DFT results

C6N6O3 (P63/m) by r2SCAN → mean electronic dielectric constant ε<sub>∞</sub> 3.040, long-wavelength refractive index n<sub>∞</sub> averaged over polarisation directions 1.744, optical anisotropy Δn (n<sub>e</sub> − n<sub>o</sub>) -0.528
GaAlS2Se (Cm) by PBEsol → average volume per atom 22 Å^3/atom
Hf1 Mg2 O4 (Imma) by r2SCAN → low-frequency dielectric constant 12
B2 TiRu (Pm-3m) by OFR2 → computed bandgap 0.0 eV; vs experiment: band gap 0 eV (B2, a metal, no gap)
B2 Nb1 V1 (Amm2) by vdW-DF3-opt1 → computed bandgap 0.0 eV
YSc2In2N5 (C2/m) by r2SCAN → average electron effective mass 0.52 m₀
Pb1 S1 Se4 Zn4 (I-4m2) by LDA → average electron effective mass 0.42 m₀
ordered In<sub>0.6</sub>Ga<sub>0.4</sub>As<sub>0.8</sub>P<sub>0.2</sub> (Cm) by MACE-MPA-0 (machine-learned potential) → longitudinal acoustic velocity (polycrystalline average) 4.251 km s⁻¹, S-wave velocity of the polycrystalline material 2.245 km s⁻¹, Debye temperature derived from elastic moduli 250.2 K